DFT results

Q: What does r2SCAN+rVV10//rev-vdW-DF2 give for Mo(CO)2* on Mo(110) (remark: the same calculation in rev-vdW-DF2 missed its lab check)?
A: The ΔE_form (ref. Mo(s), CH4(g), H2O(g), H2(g)) is 2.27 eV.

Q: What does RPBE//rev-vdW-DF2 give for cyclo[CH(SiCl2)CHCHCHCH] in the adsorbed state on the silicon-terminated (10-11) facet of the hexagonal polymorph of MoSi2 (remark: the same calculation in rev-vdW-DF2 missed its lab check; some starts fell apart, so it may be short-lived)?
A: The formation energy ΔEf with respect to gaseous HCl, SiH4, CH4 and H2 is 4.84 eV.

Task: estimate the r2SCAN result for near-interfacial oxygen vacancy in the Al2O3/Al0.25Ga0.75N(0001) system (1.7 Å deep in a-Al2O3 on N-face Al0.25Ga0.75N (000-1), interface 2, 3 Al neighbours, Fermi level at the Al0.25Ga0.75N valence-band maximum, chemical potential from the O2 molecule) (remark: one site in one model; a lower structure may be missing; not checked against measurements).
Answer: ΔHf (q = +2) 2.60 eV

Q: What does DD-PBE0 give for fluorine substituting for oxygen in amorphous indium gallium zinc oxide (In:Ga:Zn = 1:1:2) (in place of an O atom that was bonded to Zn at 1.97 and 2.07 Å and In at 2.13 and 2.29 Å, Fermi level at the bottom of the conduction band, with 1/2 F2 and 1/2 O2 as references) (remark: a learned potential made the glass; not checked against measurements; one site in one model; the ion has left its site, so it's more like an interstitial near a neutral vacancy; includes a lasting rearrangement of the glass)?
A: The charged-state formation energy (q = -1) is 0.27 eV.

Task: estimate the RPBE//rev-vdW-DF2 result for adsorbed BHOC(CH3)(CHC(CH3)(O)) on Co(0001) (remark: the same calculation in rev-vdW-DF2 missed its lab check).
Answer: formation energy ΔEf with respect to gaseous BH3, H2O, CH4 and H2 5.36 eV

Task: estimate the HSE06 result for an O vacancy filled by one H in amorphous In-Ga-Zn oxide, In:Ga:Zn atomic ratio 2:3:1 (mean over 3 sites with 1 In + 2 Ga + 1 Zn around the site, Fermi level at the conduction band minimum, against ½O2 and ½H2) (remark: a learned potential made the glass; not checked against measurements).
Answer: charged-state formation energy (q = +1) 3.42 eV

Q: What does HSE06 give for O interstitial in amorphous In-Ga-Zn-O (In:Ga:Zn = 2:1:3) (at a site where it rests at charge 0 as a peroxide ion, with O bonded to Zn at 1.95 Å, Zn at 2.13 Å, In at 2.24 Å, and O bonded to Zn at 2.02 Å, Ga at 2.16 Å, Zn at 2.47 Å, Fermi level at the conduction band minimum, against ½O2) (remark: a learned potential made the glass; not checked against measurements, and a related check on crystals missed; one site in one model)?
A: The charged-state formation energy (q = 0) is 0.82 eV.

Q: What does r2SCAN give for the N dopant at the O site of amorphous Ga-Zn-O with cation ratio Ga:Zn = 1:1 (O site, originally CN = 3 with r(O–Ga) = 1.80, 1.83 Å and r(O–Zn) = 1.95 Å, EC − EF = 0, w.r.t. ½N2 and ½O2) (remark: a learned potential made the glass; not checked against measurements, and a related check on crystals missed; one site in one model)?
A: The charged-state formation energy (q = +1) is 5.72 eV and the charged-state formation energy (q = -1) is 4.05 eV.

Q: What does r2SCAN give for interstitial O in amorphous In-Ga oxide (In:Ga = 3:1) (at a site where it rests at charge 0 as a peroxide ion, with O bonded to Ga at 1.95 Å, In at 2.22 Å, and O bonded to Ga at 1.93 Å, In at 2.33 Å, Fermi level at the conduction band minimum, against ½O2) (remark: a learned potential made the glass; not checked against measurements, and a related check on crystals missed; a single hole may be bound too weakly; one site in one model)?
A: The charged-state formation energy (q = -1) is 0.67 eV.

Task: estimate the HSE06 result for near-interfacial V_O in model 2 of an amorphous SiO2/InGaZnO4 bilayer, both layers amorphous (with the Fermi level at the a-InGaZnO4 VBM and O2 molecules as reference state, 1.2 Å into a-InGaZnO4 from interface 1, bonds to 1 indium and 2 zinc) (remark: one site in one model; the defect moves or rebonds away from this site; a nearby site is lower; not converged with the cell's size; a lower structure may be missing; not checked against measurements).
Answer: ΔHf (q = +2) -2.12 eV

Q: What does DD-PBE0 give for a peroxide O-O dimer (self-trapped holes, defect charge +2) in amorphous Ga-Zn-O (1:5 Ga:Zn) (on atoms within a few Å of an O site at the VBM, initial O–Zn bond lengths 1.89, 1.90 and 1.92 Å, EF at the CBM, relative to the pristine film) (remark: a learned potential made the glass; not checked against measurements, and a related check on crystals missed; one site in one model)?
A: The charged-state formation energy (q = +2) is 4.77 eV.

Q: What does DD-PBE0 give for O interstitial in amorphous In-Ga-Zn-O (In:Ga:Zn = 3:2:1) (at a site where it rests at charge 0 as a peroxide ion, with O bonded to In at 2.35 Å, In at 2.38 Å, In at 2.44 Å, and O bonded to In at 2.13 Å, In at 2.17 Å, In at 2.43 Å, Fermi level at the conduction band minimum, against ½O2) (remark: a learned potential made the glass; not checked against measurements, and a related check on crystals missed; a single hole may be bound too weakly; one site in one model)?
A: The charged-state formation energy (q = -1) is -0.21 eV.

Q: What does r2SCAN+rVV10//rev-vdW-DF2 give for CHOH* on NiSi(010) (Ni/Si termination, cell with b < a < c) (remark: the same calculation in rev-vdW-DF2 missed its lab check)?
A: The formation energy E_f with respect to gaseous CH4, H2O and H2 is 0.98 eV.

Q: What does r2SCAN+rVV10//rev-vdW-DF2 give for cyclo-CCHCH(O)CHCH adsorbed on W(110) (remark: the same calculation in rev-vdW-DF2 missed its lab check; some starts fell apart, so it may be short-lived)?
A: The formation energy E_f with respect to gaseous H2O, CH4 and H2 is 4.17 eV.

Task: estimate the r2SCAN result for Cl on O's site in amorphous In-Zn oxide (In:Zn = 2:1) (at an O site originally bonded to In at 2.11 Å, In at 2.14 Å, In at 2.16 Å, Zn at 2.39 Å, Fermi level at the conduction band minimum, against ½Cl2 and ½O2) (remark: a learned potential made the glass; not checked against measurements; one site in one model).
Answer: charged-state formation energy (q = +1) 0.90 eV

Q: What does HSE06 give for substitutional N at the O site in low-density amorphous InGaZnO4 (ρ = 5.53 g/cm³) (O site, originally CN = 3 with r(O–Zn) = 1.84, 1.87 Å and r(O–In) = 2.11 Å, EC − EF = 0, w.r.t. ½N2 and ½O2) (remark: a learned potential made the glass; not checked against measurements, and a related check on crystals missed; a single hole may be bound too weakly; one site in one model; may include the glass's own relaxation)?
A: The charged-state formation energy (q = 0) is 4.42 eV.